Calculated properties

r2SCAN meta-GGA gives the (116) facet of CuZr<sub>2</sub> in I4/mmm a surface formation energy of 1.9 J/m².

r2SCAN meta-GGA predicts that the (001) surface of Cu7Ge3 in C2/m has a surface formation energy of 0.9 J/m².

r2SCAN+rVV10 gives the (12-1) facet of AsS<sub>2</sub> in P2<sub>1</sub> a surface formation energy of 0.2 J/m².

r2SCAN meta-GGA gives the (10-12) facet of Rh<sub>7</sub>B<sub>3</sub> in P6<sub>3</sub>mc a surface formation energy of 2.2 J/m².

r2SCAN+rVV10 gives the monoclinic aluminum trichloride(021) surface in C2/m a surface formation energy of 0.2 J/m².

r2SCAN meta-GGA predicts that the (001) facet of CuNi<sub>4</sub>Li<sub>3</sub> in Pmna has a surface formation energy of 1.2 J/m².

r2SCAN meta-GGA gives the (310) facet of Sn<sub>2</sub>Pd<sub>4</sub>Ba in I4/mcm a surface formation energy of 0.9 J/m².

r2SCAN meta-GGA predicts that the (102) facet of Rh<sub>2</sub>O<sub>3</sub> in Pbcn has a surface formation energy of 1.9 J/m².

r2SCAN meta-GGA gives the (211) facet of HgTi in P4/mmm a surface formation energy of 1.4 J/m².

r2SCAN meta-GGA predicts that the (011) facet of ZnBa<sub>2</sub>S<sub>3</sub> in Pnma has a surface formation energy of 0.5 J/m².

r2SCAN meta-GGA predicts that the (110) surface of Sc3Cu in Pnma has a surface formation energy of 1.5 J/m².

r2SCAN meta-GGA predicts that the (001) facet of AlY<sub>5</sub>Te<sub>4</sub> in I4/m has a surface formation energy of 0.5 J/m².